Computed values

intermetallic Cu$_{7}$Ag [C2/m] was studied in DFT-r2SCAN, where its volume equals 12.2 Å³/atom. Within r²SCAN+U, Rb2Pu3VO12 [C2/m] is found to have a volume of 17.4 Å³/atom. Within r²SCAN+rVV10, FeN2F2 [C2/m] is found to have a volume of 14.1 Å³/atom. Within r²SCAN+rVV10, Pu$_{2}$SeS$_{2}$ [Immm] is found to have a volume of 29.7 Å³/atom. La4SiPS2 [P2/m] was studied in r²SCAN+rVV10, where its volume equals 27.3 Å³/atom. Within DFT-r2SCAN, NaCoZrSe3 [P21/m] is found to have a volume of 22.6 Å³/atom. Within DFT-r2SCAN, RbGeH$_{3}$ (germylrubidium) [P2$_{1}$/m] is found to have a volume of 18.9 Å³/atom. Within DFT-r2SCAN, CdTh(AsO4)2 [I-4m2] is found to have a volume of 13.8 Å³/atom. Within r²SCAN+rVV10, potassium actinium zirconium sulfide (K$_{3}$Ac$_{3}$ZrS$_{8}$) [R-3m] is found to have a volume of 30.9 Å³/atom. manganese aluminum iodide (MnAl$_{2}$I$_{8}$) [C2/m] was studied in r²SCAN+U+rVV10, where its volume equals 39.3 Å³/atom. intermetallic Mn$_{2}$Co$_{3}$Zn [Cmmm] was studied in DFT-r2SCAN, where its volume equals 11.9 Å³/atom. intermetallic FeCuZn$_{4}$ [C2/m] was studied in DFT-r2SCAN, where its volume equals 13.0 Å³/atom. copper iron selenide (Cu$_{3}$FeSe$_{4}$) [P-43m] was studied in DFT-r2SCAN, where its volume equals 21.1 Å³/atom. Within r²SCAN+rVV10, RaPoI [Immm] is found to have a volume of 47.6 Å³/atom. intermetallic CoNiIrGa [F-43m] was studied in DFT-r2SCAN, where its volume equals 12.5 Å³/atom. Sc4IrCl4 [C2/c] was studied in DFT-r2SCAN, where its volume equals 22.0 Å³/atom.